DFT results

hybrid DFT (HSE06) gives interstitial Mg in Al2SbAs in P-4m2 (an ordered alloy) a distance from the Mg atom to its nearest neighbour, Al (charge +2) of 2.80 Å, a distance from the Mg atom to its nearest neighbour, Al (charge +1) of 2.82 Å and a distance from the Mg atom to its nearest neighbour, Al (charge 0) of 2.84 Å.